DFT results

| Crystal | Functional | Remark | E_seg relative to the most stable bulk Rh site (negative = bound) [eV] |
|---|---|---|---|
| Sn diffusion along the Σ5 (310)[001] symmetric tilt grain boundary in fcc Rh | RPBE | the same calculation in r2SCAN missed its lab check | -0.52 |